PET-OMAD-S (machine-learned potential) run on PbSi₂Ge₃ (I-4m2, No. 119) finished: average volume per atom = 24.3 Å³/atom